Calculated properties

Zr-Al-Sn compound Zr6AlSn [#200], neutral v(Sn) defect, supercell of 32 atoms by DFT (r2SCAN) => DOS near E_F (about ±0.4 eV) 1.153 states/eV per atom
Fe-Ni compound Fe2Ni [#139], Cr(Fe) defect, (001)-oriented, in-plane biaxial strain of -2%, 1 of 18 sites doped by DFT (PBE) (remark: doubtful) => DOS near E_F (about ±0.4 eV) 0.863 states/eV per atom, spin polarisation near the Fermi level -17.76 %, total magnetic moment per cell 43.47 μ_B, maximum site-projected spin moment 2.470 μ_B
SrHg [Pm-3m] by r²SCAN+D3(BJ)-ATM => DOS near E_F (about ±0.4 eV) 0.639 states/eV per atom
L10 MnGa [#123], Mo(Mn) defect, 25% Mo-doped, under +1.5% (001) epitaxial strain by DFT (r2SCAN) => DOS near E_F (about ±0.4 eV) 0.438 states/eV per atom, spin polarisation near the Fermi level -29.89 %, total magnetic moment per cell 10.07 μ_B, maximum site-projected spin moment 3.461 μ_B
HfTaSe4 (hafnium tantalum selenide) [#164] by optB88-vdW => DOS near E_F (about ±0.4 eV) 0.352 states/eV per atom
NbWS2Se2 [#187], Sb(Nb) defect, 1 out of 4 by DFT (LDA) => DOS near E_F (about ±0.4 eV) 0.249 states/eV per atom
Pt2Si [I4/mmm], Bi substituting for Si, 1 in 8 by DFT (PBEsol) => DOS near E_F (about ±0.4 eV) 0.253 states/eV per atom
Au2ZnSnTe4 (gold zinc tin telluride) [#121] by optB88-vdW => DOS near E_F (about ±0.4 eV) 0.261 states/eV per atom
Zr2AlAsTe2 [#115], Ga(Al) defect, 1 out of 4 by rSCAN => DOS near E_F (about ±0.4 eV) 0.200 states/eV per atom
NiCu3 [Cmmm], neutral Cu vacancy (next to 10 Cu and 2 Ni), 32-atom cell by PW91 => DOS near E_F (about ±0.4 eV) 0.571 states/eV per atom
Sn3Si3CGe5 [#156] by DFT (PBE) => DOS near E_F (about ±0.4 eV) 0.116 states/eV per atom
Lu-Cu-Au-In compound LuCuAuIn [#216] by DFT (PBE) => DOS near E_F (about ±0.4 eV) 0.365 states/eV per atom, maximum zone-centre phonon frequency ω_max of the modelled cell 123.6 1/cm, mixing energy relative to LuAu2In and LuCu2In in the Fm-3m structure 11.39 meV atom⁻¹